DFT results

Q: What does AK13 give for ordered K0.5Li0.5NbS3 in R3?
A: The mean electronic relative permittivity is 6.296 and the long-wavelength refractive index (mean over directions) is 2.509.